Computed values

Compound; Space group; Case; Theory; Remark; Result
CsAlS2; Ama2, No. 40; -; r2SCAN; without LO-TO splitting; highest Γ-point phonon frequency 528 cm⁻¹
Mg2Cd2HgTe5; Imm2, No. 44; -1.6% biaxial strain in the (100) plane; HSE06; -; calculated VBM–CBM gap 1.77 eV
In2SnTe; I-42d; -; PBEsol; without LO-TO splitting; highest Γ-point phonon frequency 192 cm⁻¹
BaCa2P2; P-3m1, No. 164; +1.5% uniaxial strain along [11-20]; PBEsol; -; "strain energy 1.075 meV per atom; applied uniaxial stress (σ > 0 for tension) 0.775 GPa"